DFT results

monoclinic GeSi2N4 in P21/m
functional: DFT (PBEsol)
unit cell dimension a: 7.742 Å
lattice constant b: 2.965 Å
lattice constant c: 7.772 Å
density ρ: 3.959 g cm⁻³
average nearest-neighbor distance: 1.749 Å
β angle of the conventional unit cell: 119.6 degrees

trigonal ordered HfS1.75Se0.25 in P3m1
functional: DFT (LDA)
calculated band gap: 0.29 eV

tetragonal Al2Co in P4/mmm
functional: DFT (PBEsol)
mean atomic volume: 14.7 A^3/atom

NbSTe in P-3m1
functional: SevenNet-0 (machine-learned potential)
remark: doubtful: it includes the strain energy of another functional's geometry
formation energy: -0.72 eV atom⁻¹

Ge3SiO8 in C2/m
functional: TPSS
calculated band gap: 2.59 eV

Ni3Cu5 in P2/m, +0.75% biaxial strain in the (010) plane
functional: DFT (PBE)
unit cell dimension a: 4.425 Å
lattice constant b: 2.513 Å
lattice constant c: 8.469 Å
density ρ: 8.841 g cm⁻³
average nearest-neighbor distance: 2.513 Å
shortest center-to-vertex distance in the Ni coordination polyhedron: 2.513 Å

trigonal ordered HgS0.5Se0.5 in P3m1
functional: PET-OMat-S (machine-learned potential)
formation energy: -0.15 eV atom⁻¹

rhombohedral NiCo3Si4 in R3
functional: DFT (PBE)
mean atomic volume: 11.0 A^3/atom